First-principles data

Task: estimate the r²SCAN+rVV10 result for a C atom (bonded to 3 H and C; one of 3 alike) of intact adsorbed GaEt3 on TiN(111) slab capped by a complete O plane in place of the next N plane, with one O–H bond per three capping O atoms (coverage 1.08 per nm²) (remark: an idealized termination).
Answer: C–H bond length 1.09 angstrom, d(C–C) 1.54 angstrom and height relative to the topmost heavy atom of the surface before adsorption 2.9 angstrom